First-principles data

| Crystal | Case | Method | Remark | Activation barrier relative to the adsorbed reactants [eV] | Transition state energy ETS referenced to the free reactants [eV] | Reverse activation barrier with respect to the adsorbed final state [eV] |
|---|---|---|---|---|---|---|
| α-cristobalite SiO2(101) with 4.9 NH2 per nm² | etch step (*O)3SiF + HF(g) + HF(g) → (*O)2SiF2 + *OH + HF(g) (HF breaking the Si-O back bond, with a second HF as the proton's relay), in-plane cell area of 1.63 nm² | r2SCAN+rVV10 | this method missed its lab check on barriers; the surface is metastable, as it has a lower form | 1.37 | -0.02 | 0.42 |